First-principles data

We ran SevenNet-0 (machine-learned potential) on orthorhombic NiPtGeSi (Pmc21) and found that its Voigt–Reuss–Hill shear modulus is 32.75 GPa, its Young's modulus E in the Hill approximation is 91.27 GPa, its Hill-averaged Poisson ratio is 0.393, its longitudinal acoustic velocity (polycrystalline average) is 4.282 km/s, its speed of sound (shear waves, polycrystal) is 1.796 km/s and its θD^el is 248.0 K.
We ran PET-OMAD-S (machine-learned potential) on hexagonal Mg6SeS5 (P-62m) and found that its Voigt–Reuss–Hill shear modulus is 40.83 GPa, its Young's modulus E in the Hill approximation is 103.3 GPa, its highest zone-center phonon frequency of the computed cell is 392.5 cm⁻¹, its excess enthalpy over a mechanical mixture of P63/mmc MgSe and P63/mmc MgS is 6.402 meV per atom, its Hill-averaged Poisson ratio is 0.265 and its longitudinal acoustic velocity (polycrystalline average) is 6.560 km/s.
We ran MACE-MPA-0 (machine-learned potential) on orthorhombic Al2GaZnLa (Imm2) and found that its Voigt–Reuss–Hill shear modulus is 42.11 GPa, its Young's modulus E in the Hill approximation is 106.0 GPa, its Hill-averaged Poisson ratio is 0.259, its longitudinal acoustic velocity (polycrystalline average) is 4.924 km/s, its speed of sound (shear waves, polycrystal) is 2.808 km/s and its θD^el is 340.1 K.
When monoclinic Hf2H4Se3S (Cm) is calculated with SevenNet-0+D3(BJ) (machine-learned potential) (remark: doubtful: it relaxed to a cell whose proportions differ from the given one's by over 8%), the Voigt–Reuss–Hill shear modulus is 19.12 GPa, the Young's modulus E in the Hill approximation is 46.92 GPa, the highest zone-center phonon frequency of the computed cell is 4164 cm⁻¹, the Hill-averaged Poisson ratio is 0.227, the longitudinal acoustic velocity (polycrystalline average) is 2.989 km/s and the speed of sound (shear waves, polycrystal) is 1.777 km/s.